Computed values

Y5AsSe4 (Immm); r2SCAN; density of electronic states at ε$_{F}$: 0.45 per eV per atom
La$_{2}$Ir$_{2}$In (C2/c); r2SCAN; density of electronic states at ε$_{F}$: 0.58 per eV per atom
Zr$_{6}$CON (P4$_{2}$nm); r2SCAN; density of electronic states at ε$_{F}$: 0.47 per eV per atom
MnZn$_{2}$ (I4/mmm); r2SCAN; density of electronic states at ε$_{F}$: 0.36 per eV per atom
MgAu5Ga (P4/mmm); r2SCAN; density of electronic states at ε$_{F}$: 0.30 per eV per atom
Gd5Pd2O12 (C2/m); r2SCAN; density of electronic states at ε$_{F}$: 0.47 per eV per atom
Mg3Pd2Ga7 (C2/c); r2SCAN; density of electronic states at ε$_{F}$: 0.26 per eV per atom
ZrRuIn$_{5}$ (P4/mmm); r2SCAN; density of electronic states at ε$_{F}$: 0.39 per eV per atom
La$_{2}$TiIr$_{4}$Ge$_{3}$ (P$\bar{4}$m2); r2SCAN; density of electronic states at ε$_{F}$: 0.50 per eV per atom
Ca2Au4ZnGe3 (P-4m2); r2SCAN; density of electronic states at ε$_{F}$: 0.39 per eV per atom
Tb$_{2}$ReB$_{6}$ (Pbam); r2SCAN; density of electronic states at ε$_{F}$: 0.18 per eV per atom
BaCaSn2 (Cmcm); r2SCAN; density of electronic states at ε$_{F}$: 0.32 per eV per atom
PdSe$_{2}$ (Cmce); r²SCAN+rVV10; density of electronic states at ε$_{F}$: 0.30 per eV per atom
LiSnN (C2/m); r²SCAN+rVV10; density of electronic states at ε$_{F}$: 0.034 per eV per atom
Ca3LaAl8 (R3m); r2SCAN; density of electronic states at ε$_{F}$: 0.42 per eV per atom
ScCu$_{4}$Ga (F$\bar{4}$3m); r2SCAN; density of electronic states at ε$_{F}$: 0.055 per eV per atom
YFe$_{2}$Ga (Pmma); r2SCAN; density of electronic states at ε$_{F}$: 0.53 per eV per atom
Ti3Ta2B6 (Cmmm); r2SCAN; density of electronic states at ε$_{F}$: 0.28 per eV per atom
La5Al5Sn (P-6m2); r2SCAN; density of electronic states at ε$_{F}$: 0.74 per eV per atom
Ti$_{2}$PdAuAl$_{2}$ (P$\bar{6}$m2); r2SCAN; density of electronic states at ε$_{F}$: 0.44 per eV per atom
MgZrAu$_{2}$Zn$_{2}$ (P$\bar{3}$m1); r2SCAN; density of electronic states at ε$_{F}$: 0.50 per eV per atom
NiRuP (P4/nmm); r2SCAN; density of electronic states at ε$_{F}$: 0.41 per eV per atom
Ba3Au3Al (C2/m); r2SCAN; density of electronic states at ε$_{F}$: 0.63 per eV per atom
Ba2Au4Ge3Bi (P-4m2); r2SCAN; density of electronic states at ε$_{F}$: 0.45 per eV per atom
BaAu2Sb2 (P21/m); r²SCAN+rVV10; density of electronic states at ε$_{F}$: 0.36 per eV per atom
BaAu$_{4}$SnSb$_{2}$ (P4/mmm); r²SCAN+rVV10; density of electronic states at ε$_{F}$: 0.32 per eV per atom
LaYAg$_{2}$Sb$_{4}$ (P4mm); r²SCAN+rVV10; density of electronic states at ε$_{F}$: 0.21 per eV per atom
Hf4GaC2As (P-6m2); r2SCAN; density of electronic states at ε$_{F}$: 0.38 per eV per atom
Mo$_{12}$PtGe$_{3}$ (Pmmm); r2SCAN; density of electronic states at ε$_{F}$: 0.45 per eV per atom
GdRhSi3 (I4mm); r2SCAN; density of electronic states at ε$_{F}$: 0.31 per eV per atom
Sn$_{4}$SbSe$_{3}$ (I4/mmm); r²SCAN+rVV10; density of electronic states at ε$_{F}$: 0.31 per eV per atom
ZrPdAu (I4mm); r2SCAN; density of electronic states at ε$_{F}$: 0.38 per eV per atom